DFT results

WCr3Al2C2(11-20) surface (P3m1), 4.3 Å thick layer
functional: PBEsol
magnetic moment per atom: 0.29 μB per atom

Hf2ZrAgN (P2/m)
functional: HSE06
DOS within ~0.4 eV of EF: 0.368 states/eV per atom

InClBr2 (P1), 2D sheet, 1L
functional: r2SCAN+rVV10
electron affinity χ: 3.98 eV

ordered Sr0.7Ca0.3 (C2/m), Sc atom occupying a Sr lattice site (Sc_{Sr}) (site 3 of 4), 7.14% Sc doping
functional: PBEsol
DOS within ~0.4 eV of EF: 1.495 states/eV per atom